Calculated properties

Q: What does PBEsol+D3 give for ordered Ba₀.₅Sr₀.₅Po in P4/mmm?
A: The calculated energy band gap is 1.69 eV.